Calculated properties

1. Fe impurity at the bcc-Mo Σ19(116)[1-10] STGB, one solute atom per 0.61 nm²: PBEsol (remark: the same calculation in r2SCAN missed its lab check) E_seg,min (from a bulk Mo substitutional site, negative if bound) -1.43 eV